DFT results

- Cs<sub>3</sub>FeO<sub>4</sub> (No. 139): r2SCAN meta-GGA (remark: doubtful) electron effective mass 2.88 mₑ
- Hg<sub>2</sub>Pb<sub>3</sub>S<sub>4</sub>Se (No. 119), at the lattice parameters of Cd<sub>3</sub>Hg<sub>2</sub>S<sub>4</sub>Se: revTPSS (remark: doubtful) electron effective mass 0.52 mₑ
- NiO<sub>6</sub>PtSr<sub>2</sub> (No. 164): LDA+U electron effective mass 1.19 mₑ
- ordered SrSn<sub>0.5</sub>Ge<sub>0.5</sub>P<sub>2</sub> (No. 82): AM05 electron effective mass 0.50 mₑ
- ordered Mg<sub>0.5</sub>Cd<sub>0.5</sub>Te (No. 160): r2SCAN meta-GGA electron effective mass 0.14 mₑ
- CsBe4As3 (P4/mmm): HSE06 hybrid DFT electron effective mass 0.35 mₑ
- Br<sub>3</sub>OP (No. 39): r2SCAN meta-GGA electron effective mass 1.46 mₑ
- Al<sub>3</sub>Ga<sub>2</sub>P<sub>8</sub>Sc<sub>3</sub> (No. 35), (001)-plane biaxial strain: -0.8%: TPSS electron effective mass 0.36 mₑ
- CdGeSe<sub>4</sub>Sr (No. 40): GLLB-SC electron effective mass 0.48 mₑ
- LaLuO<sub>3</sub> (No. 156), uniaxially strained by +0.75% along [11-20]: GGA-PBEsol electron effective mass 1.07 mₑ
- I<sub>2</sub>Zn, free-standing 2D crystal: GGA-PBEsol electron effective mass 0.36 mₑ
- moissanite-6H (CSi), +1.8% [11-20]/[1-100] shear strain: TM electron effective mass 0.49 mₑ [experimental value: unstrained CSi (6H, P63mc): electron mass 0.69 m_e]
- orthorhombic AlO<sub>3</sub>Y, +3% equibiaxial strain in (100), other strain components zero: LAK electron effective mass 1.76 mₑ
- AlKSe<sub>2</sub> (No. 140), (001)-plane biaxial strain: -2.4%: HLE17 (remark: doubtful) electron effective mass 0.30 mₑ
- beta-O<sub>5</sub>V<sub>2</sub>, (001)-plane biaxial strain: +2%: vdW-DF-C09 (remark: doubtful) electron effective mass 1.12 mₑ
- C4H20Al4Cl2P2O6 (P-1): MGGAC electron effective mass 1.53 mₑ
- MgTiO3 (Cmcm), on the lattice of MgSiO3: TPSS electron effective mass 0.92 mₑ
- BeHg<sub>3</sub>S<sub>4</sub> (No. 121): r2SCAN meta-GGA electron effective mass 0.10 mₑ
- wolframite InNbO<sub>4</sub>, +2% equibiaxial strain in (001), other strain components zero: GGA-PBEsol electron effective mass 1.06 mₑ
- Cd3HgS2Te2 (Pm): LMBJ electron effective mass 0.15 mₑ
- CdLi<sub>4</sub>N<sub>2</sub> (No. 12): r2SCAN+D4 (remark: doubtful) electron effective mass 0.62 mₑ
- scheelite LuO<sub>4</sub>V, uniaxially strained by +2.4% along [100]: r2SCAN meta-GGA electron effective mass 2.29 mₑ
- Cs<sub>2</sub>SiZn (No. 63), (001)-plane biaxial strain: -2%: HSEsol+SOC electron effective mass 0.48 mₑ
- InGa2Sc3N6 (Amm2): r2SCAN meta-GGA electron effective mass 0.13 mₑ